Calculated properties

* Ca$_2$ZnRu$_2$ in No. 12: HISS theoretical electronic band gap 0.00 eV
* ordered Ga$_{0.6}$Al$_{0.4}$As$_{0.8}$Sb$_{0.2}$ in No. 8: r2SCAN meta-GGA lowest optical phonon frequency at Γ (imaginary shown as negative) 62.27 1/cm
* Ca$_3$IrAl$_3$Si$_2$ in No. 189: OFR2 formation energy from the elements -0.59 eV/atom
* MnFe2Si3 in Cmmm, on the lattice of MnFe2Ge3: r2SCAN meta-GGA mean nearest-neighbour distance 2.494 Å, mean Si-site bond distance (CN = 6) 2.506 Å
* ordered Al$_{0.5}$Ga$_{0.5}$Se$_2$ in No. 1: rVV10 volume 26.5 Å³ per atom
* ordered In$_{0.25}$Al$_{0.75}$Sb in No. 121: r2SCAN meta-GGA volume 30.8 Å³ per atom
* GaPO4 in F-43m: MS-B86bl formation energy from the elements -2.01 eV/atom; vs measured: GaPO4 (trigonal, P3121): formation enthalpy -1413 kJ/mol, or -2.441 eV/atom
* ordered GaP$_{0.25}$Sb$_{0.75}$ in No. 8: r2SCAN meta-GGA min. Ga–1NN distance 2.421 Å, longest center-to-vertex distance in the Ga coordination polyhedron 2.680 Å
* Ba$_4$SiP in No. 123: MACE-MPA-0 (machine-learned potential) volume 39.6 Å³ per atom
* PtAg$_3$ in No. 221: DFT (PBEsol) (remark: without LO-TO splitting) highest optical phonon frequency at Γ 189 1/cm
* BaAgGe in No. 129: DFT (PBEsol) c-axis resistivity scaling figure of merit (ρ$_{0λ}$) 79.39 10⁻¹⁶ Ω m²
* ordered ScP$_{0.25}$As$_{0.75}$ in No. 65, -1.5% uniaxial strain along [010]: HSE06 hybrid DFT theoretical electronic band gap 0.00 eV
* GeTiO$_4$ in No. 9, +2% biaxial strain in the (100) plane: r2SCAN meta-GGA mean nearest-neighbour distance 1.747 Å, min. O–1NN distance 1.733 Å, longest center-to-vertex distance in the O coordination polyhedron 1.805 Å
* LiTaSe$_2$ in No. 187: DFT (PBEsol) elastic stiffness c44 -3.56 GPa
* HfNb$_2$N in No. 129: PBEsol+DMFT largest persistent d-electron local moment in the paramagnet 0.184 μB, largest instantaneous d-electron local moment 1.737 μB, effective mass enhancement 1.103
* CrMo$_2$Fe$_6$Si$_3$ in No. 71: MACE-MPA-0 (machine-learned potential) Debye temperature from elastic constants 457.4 K
* Cs2AgTlCl2F4 in I4/mmm: SevenNet-l3i5+D3(BJ) (machine-learned potential) maximum phonon frequency at Γ (simulation cell) 339.6 1/cm
* WV$_2$C$_3$ in No. 8: optB88-vdW density of electronic states g(E) within roughly 0.2 eV on either side of the Fermi level 0.842 states/eV per atom
* Be$_4$SeO$_3$ in No. 215: DFT (PBEsol) bulk modulus B$_0$ 154 GPa
* MgPdZn2 in I4/mmm: optB86b-vdW density of electronic states g(E) within roughly 0.2 eV on either side of the Fermi level 0.226 states/eV per atom, average band velocity magnitude at E$_F$ 10.01 10⁵ m/s
* OsGaIn in No. 107: PET-OMat-S (machine-learned potential) G$_{VRH}$ 70.89 GPa, Hill-averaged Young's modulus 179.6 GPa, elastic stiffness c11 222.1 GPa, elastic stiffness c12 117.5 GPa, elastic stiffness c13 79.84 GPa, elastic stiffness c33 174.6 GPa
* TiNi$_2$Si$_2$ in No. 127: LAK (remark: doubtful: it includes the strain energy of another functional's geometry) formation energy from the elements -0.38 eV/atom
* MgInBi in No. 216: r2SCAN meta-GGA volume 29.3 Å³ per atom
* TaNb2W3 in P4/mmm: r2SCAN meta-GGA formation energy from the elements -0.06 eV/atom
* TiTa$_2$V$_3$N$_6$ in No. 156: DFT (PBEsol) lowest optical phonon frequency at Γ (imaginary shown as negative) 78.48 1/cm, ab-plane electron-phonon resistivity at 300 K 25.86 micro-ohm cm, c-axis resistivity due to electron-phonon scattering at 300 K 230.8 micro-ohm cm, λ 0.229, electronic mean free path at T = 300 K 11.82 nm
* ZnIn$_2$SiP$_4$ in No. 121: mTASK theoretical electronic band gap 2.44 eV
* MgCu2SiSeTe3 in Cm, +2.25% biaxial strain in the (001) plane, other dimensions held: DFT (PBEsol) strain energy 9.683 meV per atom, mean biaxial stress (tension positive) 2.552 GPa
* Sb2SSeTe in P21/m, +3% (010) biaxial strain, out-of-plane dimension fixed: PBEsol+D3(BJ) theoretical minimum vertical band gap 0.440 eV
* PbSiS2Se2 in C2: DFT-LDA (remark: doubtful: it relaxed to a cell whose proportions differ from the given one's by over 8%) theoretical minimum vertical band gap 0.329 eV
* TiV$_2$Ga$_3$ in No. 65, +2.4% uniaxial strain along [010], other dimensions held: r2SCAN meta-GGA mean nearest-neighbour distance 2.672 Å, min. Ga–1NN distance 2.681 Å, longest center-to-vertex distance in the Ga coordination polyhedron 2.828 Å
* CuAlF$_6$ in No. 148: PBEsol+D3(BJ) magnetic moment per atom 0.25 μB per atom
* Y$_3$Sc$_2$InN$_6$ in No. 65: B3PW91 theoretical electronic band gap 1.84 eV